Calculated properties

Task: estimate the PET-OMat-S (machine-learned potential) result for Re$_{4}$TiSc (F$\bar{4}$3m, #216).
Answer: longitudinal wave velocity of the polycrystalline aggregate 4.619 km/s, aggregate shear-wave velocity V$_{S}$ 1.792 km/s and Θ$_{D}$ (elastic) 235.6 K

Task: estimate the DFT (r2SCAN) result for GaAl$_{3}$Ru$_{4}$ (Im$\bar{3}$m, #229).
Answer: longitudinal wave velocity of the polycrystalline aggregate 6.611 km/s, aggregate shear-wave velocity V$_{S}$ 3.646 km/s and Θ$_{D}$ (elastic) 510.3 K

Q: What does DFT (r2SCAN) give for Ir$_{9}$TiHf$_{2}$ (P$\bar{3}$m1, #164)?
A: The longitudinal wave velocity of the polycrystalline aggregate is 5.215 km/s, the aggregate shear-wave velocity V$_{S}$ is 2.936 km/s and the Θ$_{D}$ (elastic) is 394.3 K.

Q: What does PET-MAD-S 1.6 (machine-learned potential) give for SrCaCd2 (Fm-3m)?
A: The longitudinal wave velocity of the polycrystalline aggregate is 3.375 km/s, the aggregate shear-wave velocity V$_{S}$ is 1.921 km/s and the Θ$_{D}$ (elastic) is 204.0 K.

Task: estimate the DFT (PBEsol) result for Co$_{2}$NiFe$_{3}$ (Cmmm, #65).
Answer: longitudinal wave velocity of the polycrystalline aggregate 5.952 km/s, aggregate shear-wave velocity V$_{S}$ 2.815 km/s and Θ$_{D}$ (elastic) 424.4 K

Task: estimate the DFT (PBEsol) result for W$_{6}$Nb$_{4}$MoTa (I4/mmm, #139).
Answer: longitudinal wave velocity of the polycrystalline aggregate 5.188 km/s, aggregate shear-wave velocity V$_{S}$ 2.650 km/s and Θ$_{D}$ (elastic) 348.4 K

Task: estimate the DFT (PBEsol) result for V3MoSi2 (Fmm2).
Answer: longitudinal wave velocity of the polycrystalline aggregate 7.565 km/s, aggregate shear-wave velocity V$_{S}$ 4.187 km/s and Θ$_{D}$ (elastic) 586.5 K

Task: estimate the DFT (PBEsol) result for YLaP$_{2}$ (P4/mmm, #123).
Answer: longitudinal wave velocity of the polycrystalline aggregate 5.575 km/s, aggregate shear-wave velocity V$_{S}$ 3.274 km/s and Θ$_{D}$ (elastic) 372.5 K

Task: estimate the DFT (PBEsol) result for Zn$_{2}$Cu$_{4}$Si$_{2}$Se$_{7}$S (Pm, #6).
Answer: longitudinal wave velocity of the polycrystalline aggregate 4.706 km/s, aggregate shear-wave velocity V$_{S}$ 2.433 km/s and Θ$_{D}$ (elastic) 297.3 K

Task: estimate the MACE-MPA-0 (machine-learned potential) result for Y$_{4}$O (Pm$\bar{3}$m, #221).
Answer: longitudinal wave velocity of the polycrystalline aggregate 4.870 km/s, aggregate shear-wave velocity V$_{S}$ 2.886 km/s and Θ$_{D}$ (elastic) 326.2 K

Q: What does PET-OMat-S (machine-learned potential) give for HgMg3Se4 (P-43m)?
A: The longitudinal wave velocity of the polycrystalline aggregate is 3.783 km/s, the aggregate shear-wave velocity V$_{S}$ is 1.820 km/s and the Θ$_{D}$ (elastic) is 201.0 K.

Task: estimate the N12 result for AgPt$_{7}$ (Fm$\bar{3}$m, #225).
Answer: longitudinal wave velocity of the polycrystalline aggregate 4.113 km/s, aggregate shear-wave velocity V$_{S}$ 1.911 km/s and Θ$_{D}$ (elastic) 258.2 K

Task: estimate the DFT (PBEsol) result for Cs$_{3}$Br$_{2}$Cl (Cmcm, #63).
Answer: longitudinal wave velocity of the polycrystalline aggregate 2.328 km/s, aggregate shear-wave velocity V$_{S}$ 1.214 km/s and Θ$_{D}$ (elastic) 114.2 K

Q: What does hybrid DFT (HSE06) give for Ti3MoSi2 (Fmm2)?
A: The longitudinal wave velocity of the polycrystalline aggregate is 7.987 km/s, the aggregate shear-wave velocity V$_{S}$ is 4.795 km/s and the Θ$_{D}$ (elastic) is 642.0 K.

Task: estimate the DFT (PBEsol) result for Pt$_{3}$Fe$_{2}$Mn (P2/m, #10) (remark: not the ground state).
Answer: longitudinal wave velocity of the polycrystalline aggregate 4.702 km/s, aggregate shear-wave velocity V$_{S}$ 2.527 km/s and Θ$_{D}$ (elastic) 351.4 K

Q: What does DFT (PBEsol) give for Fe$_{3}$VO$_{6}$ (R3, #146) (remark: not the ground state)?
A: The longitudinal wave velocity of the polycrystalline aggregate is 7.177 km/s, the aggregate shear-wave velocity V$_{S}$ is 3.523 km/s and the Θ$_{D}$ (elastic) is 549.9 K.